Simulation summary

* breakdown of CCHCH(O)CHC already adsorbed on iridium (111) into CCHCHO* and CHC*: RPBE//rev-vdW-DF2 ETS − EIS, with the adsorbed reactant as initial state 0.87 eV
* Al(acac)* → Al* + acac* on the Ru(10-15) surface, acac: acetylacetonate: r²SCAN+rVV10//rev-vdW-DF2 (remark: the same calculation in rev-vdW-DF2 missed its lab check; the barrier may be too low, as DFT didn't follow the whole path) ETS − EIS, with the adsorbed reactant as initial state 1.20 eV
* WO(N(CH3)2)* → WO* + N(CH3)2* on the W(110) surface: rev-vdW-DF2 (remark: this method missed its lab check) ETS − EIS, with the adsorbed reactant as initial state 1.18 eV
* formation of Rh(1,5-COD)* and cyclo[CCHCHCHCH]* from Rh(cyclo[CCHCHCHCH])(1,5-COD)* on Rh(111), cod: 1,5-cyclooctadiene: r²SCAN+rVV10//rev-vdW-DF2 (remark: the same calculation in rev-vdW-DF2 missed its lab check; the slab's lower magnetic state isn't used) ETS − EIS, with the adsorbed reactant as initial state 0.74 eV
* reaction Mo(CH2CHCH2)(Cp)* → Mo(Cp)* + CH2CHCH2* on Mo(321): rev-vdW-DF2 (remark: this method missed its lab check) ETS − EIS, with the adsorbed reactant as initial state 1.15 eV
* the reaction SiH2N(CH3)2* → SiHN(CH3)2* + H* on Si-terminated tetragonal MoSi2(112): rev-vdW-DF2 (remark: this method missed its lab check) ETS − EIS, with the adsorbed reactant as initial state 0.70 eV
* dissociation of adsorbed AlH2I into AlH2* and I* on Al-terminated Al3Ta(110): RPBE//rev-vdW-DF2 ETS − EIS, with the adsorbed reactant as initial state 0.54 eV, Ea,app (from the gas-phase reactant) -1.17 eV
* reaction Ti(N(CH3)2)4* → Ti(N(CH3)2)3* + N(CH3)2* on Al-terminated γ-TiAl(110): RPBE//rev-vdW-DF2 (remark: the reactant is unbound in this method, so this means little) ETS − EIS, with the adsorbed reactant as initial state 0.29 eV
* the reaction AlCpCl* → Al(Cp)* + Cl* on Al-terminated θ-CuAl2(001): optB88-vdW//rev-vdW-DF2 (remark: the same calculation in rev-vdW-DF2 missed its lab check) ETS − EIS, with the adsorbed reactant as initial state 0.55 eV
* reaction Ni(CH3N(CH2)CH2CH(CH3)O)* → Ni* + CH3N(CH2)CH2CH(CH3)O* on Ni-terminated δ-Ni2Si(100) (axes b < a < c): optB88-vdW//rev-vdW-DF2 (remark: the same calculation in rev-vdW-DF2 missed its lab check; the barrier may be too low, as DFT didn't follow the whole path; DFT didn't follow the whole path) ETS − EIS, with the adsorbed reactant as initial state 1.02 eV
* dissociation of adsorbed Al(CH3)F into adsorbed Al(CH3) and F on the Al/Ir-terminated IrAl(110) surface: rev-vdW-DF2 (remark: this method missed its lab check) ETS − EIS, with the adsorbed reactant as initial state 0.89 eV
* the reaction C2H5* → C2H4* + H* on Ni/Si-terminated NiSi(010) (axes b < a < c): RPBE//rev-vdW-DF2 ETS − EIS, with the adsorbed reactant as initial state 1.47 eV